## transition state of the gas-phase protolysis TiHCpCl2 + H2 → TiH2CpCl + HCl, reaction path with 2S+1 = 1
ωB97X-D3(BJ) results
forming H–Cl bond length: 1.31 Å
Mayer bond order of the incipient H···Cl bond: 0.88

## reactant complex (RC) of the protolysis PtCl₂(CO)₂(g) + CH₃CH₂OH(g) → Pt(CH₃CH₂O)Cl(CO)₂(g) + HCl(g), spin multiplicity 1
ωB97X-D3(BJ) results
H–Cl distance (bond formed in the reaction): 2.58 Å
bond order (Mayer) of the H–Cl bond formed on going from reactants to products: 0.04

## the product complex of the gas-phase protolysis InHCl2 + H2 → InH2Cl + HCl, singlet
ωB97X-D3(BJ) results
H–Cl distance (bond formed in the reaction): 1.30 Å
bond order (Mayer) of the H–Cl bond formed on going from reactants to products: 0.90

## the transition state of the gas-phase protolysis Sn(NH2)Cl3 + NH3 → Sn(NH2)2Cl2 + HCl, singlet path
ωB97X-D3(BJ) results
forming H–Cl bond length: 1.45 Å
Mayer bond order of the incipient H···Cl bond: 0.68